Computed values

C7H8Cl2O4 [C2], P = 8 GPa by rVV10 (remark: doubtful) → electron band mass 3.98 mₑ
ordered Mg0.4Cd0.4Zn0.2S [Imm2] by PBEsol → electron band mass 0.19 mₑ
SnO2 [P21/c] by PBEsol → electron band mass 0.21 mₑ; vs experiment: SnO2 (P42/mnm): electron mass 0.3 m_e (density-of-states)
W3Se3S2Te [Cm] by LDA → electron band mass 0.56 mₑ
GaAlP2 [P3m1], +1% biaxial strain in the (0001) plane by GLLB-SC (remark: doubtful) → electron band mass 0.30 mₑ
NbHf2AlO8 [I-4m2] by mBJ → electron band mass 1.50 mₑ
ordered Mg0.5Zn0.5Bi2Se4 [R3m] by r²SCAN → electron band mass 0.29 mₑ
In4Ga2Se5S [P3m1] by HSE06+D3 (remark: doubtful: the cell may not be fully relaxed) → electron band mass 0.15 mₑ
sodium hydrogen selenide (NaHSe) [P2_1/m] by HISS → electron band mass 0.29 mₑ
yttrium oxytelluride (Y2O2Te) [I4/mmm], ε_biax = -1% in the (110) plane by EV93 (remark: doubtful) → electron band mass 1.78 mₑ
chromium sulfide chloride (CrSCl) [Pmmn], ε_biax = +1% in the (001) plane by rev-vdW-DF2 (remark: doubtful: the gap is so narrow that the bands may be inverted) → electron band mass 0.37 mₑ
HfCaK2Se4 [P2/m] by PBEsol (remark: doubtful) → electron band mass 0.47 mₑ
keatite (silica), shear strain of +3.6% between the [001] and [110] directions by r²SCAN → electron band mass 0.53 mₑ; vs experiment: SiO2 (amorphous): electron mass 0.5 m_e (film, tunnelling effective mass, thermally grown thin oxide, Fowler-Nordheim tunnelling)
C4H11NO2S [Pmn2_1], shear strain of +2.25% between the [100] and [001] directions by rVV10 → electron band mass 0.98 mₑ
chalcopyrite zinc silicon arsenide by r²SCAN (remark: doubtful) → electron band mass 0.35 mₑ
RbB3S5 [P1] by PBEsol → electron band mass 1.05 mₑ
rhombohedral CuScO2, ε_biax = +3% in the (11-20) plane by PBEsol (remark: doubtful) → electron band mass 0.71 mₑ
CrLi2Br4 [C2/m], ε_biax = +1.6% in the (010) plane by HSE06 → electron band mass 1.66 mₑ
strontium pyrotantalate (Sr2Ta2O7) [Cmc2_1] by LDA → electron band mass 0.66 mₑ
NbGaPb2O6 [Fm-3m] by LDA (remark: doubtful) → electron band mass 0.27 mₑ
ordered Ba0.25Ca0.75O [Cmmm] by r²SCAN → electron band mass 0.57 mₑ
SnPt2S3Se3 [P3m1], -2.4% biaxial strain in the (0001) plane, other dimensions held by r²SCAN+D3(BJ) → electron band mass 0.51 mₑ
GeSSe [Ima2], at the lattice parameters of SiSSe by MGGAC → electron band mass 0.58 mₑ
C6H6Te6 [P2_1/c] by optPBE-vdW → electron band mass 2.40 mₑ
WLiNaO4 [I-4], at the lattice parameters of NaLiCrO4 by PBEsol (remark: doubtful) → electron band mass 1.75 mₑ
Ag2HfSO6 [Fm-3m] by PBEsol → electron band mass 0.31 mₑ
NbNaS2 [P-6m2], -3% biaxial strain parallel to (0001), zero out-of-plane strain by HLE17 → electron band mass 0.63 mₑ
CuRbF6 [R-3] by PBEsol+D3(BJ) (remark: doubtful) → electron band mass 5.46 mₑ
zinc silicate phase II, -3% strain applied along the [001] axis by TPSS → electron band mass 0.33 mₑ
Be3Pb3S2Se4 [Cm], -0.75% strain applied along the [010] axis by PBEsol+D3(BJ) → electron band mass 0.59 mₑ
AuIrS4 [P2/m], ε_biax = +2.25% in the (001) plane by PBEsol → electron band mass 0.42 mₑ
In2Sc2BN5 [R3m] by mBJ → electron band mass 0.49 mₑ